Computed values

r2SCAN+rVV10 gives a neutral missing Ni atom in monoclinic NiTi2ZrSi4 in Pm, no. 6 (32-atom cell, from the pure elements) a defect formation energy of 1.26 eV.
PET-OMat-S (machine-learned potential) predicts that a neutral Zn antisite on the Cu site (next to 6 Cu, 5 La and 1 Zn) in trigonal ZnCu8La3 in P3m1, no. 156 (36-atom cell, from the pure elements) has a defect formation energy of -0.31 eV.
vdW-DF-cx predicts that a neutral missing In atom (next to 12 Cu, 3 In and 1 Mg) in trigonal In3Cu8Mg in P3m1, no. 156 (36-atom cell, from the pure elements) (remark: doubtful: it includes the strain energy of another functional's geometry) has a defect formation energy of 1.35 eV.
PET-OMAD-S (machine-learned potential) predicts that a neutral Ru antisite on the Ge site (site 1 of 2) in tetragonal Ru2LaBaGe2 in P4mm, no. 99 (24-atom cell, from the pure elements) has a defect formation energy of 2.96 eV.
DFT-HSE06 predicts that a neutral missing Ni atom in hexagonal InNi3Mg2 in P63/mmc, no. 194 (36-atom cell, from the pure elements) (remark: doubtful: it includes the strain energy of another functional's geometry) has a defect formation energy of 0.94 eV.
DFT-HSE06 predicts that a neutral Sc vacancy (next to 1 Co, 4 Pd, 6 Sc and 3 Zn) in Sc4CoPd2Zn in R-3m (32-atom cell, from the pure elements) (remark: doubtful: it includes the strain energy of another functional's geometry) has a defect formation energy of 1.98 eV.
MACE-MPA-0 (machine-learned potential) gives a neutral missing Zr atom (6-fold site) in trigonal Zr3Hf2N4 in P-3m1, no. 164 (36-atom cell, from the pure elements) a defect formation energy of 2.40 eV.
DFT-PBEsol gives a neutral Cr-on-Sn antisite in CrPd6Sn in P4/mmm (32-atom cell, from the pure elements) a defect formation energy of 1.95 eV.
vdW-DF-cx gives a neutral missing Se atom (site 2 of 4) in monoclinic Pt2TiHfSe8 in P2/m, no. 10 (24-atom cell, from the pure elements) a defect formation energy of 2.21 eV.
MACE-MPA-0+D3(BJ) (machine-learned potential) gives a neutral S antisite on the Mg site in orthorhombic Ta2MgS4 in Imm2, no. 44 (35-atom cell, from the pure elements) a defect formation energy of 2.82 eV.
DFT-HSE06 predicts that a neutral missing Pb atom (next to 6 S) in tetragonal Pb3S2Se in P4/mmm, no. 123 (24-atom cell, from the pure elements) (remark: doubtful: it includes the strain energy of another functional's geometry) has a defect formation energy of 3.01 eV.
DFT-HSE06 gives a neutral interstitial H atom in orthorhombic SnClBr in Pnma, no. 62 (24-atom cell, from the pure elements) (remark: doubtful: it includes the strain energy of another functional's geometry) a defect formation energy of 2.66 eV.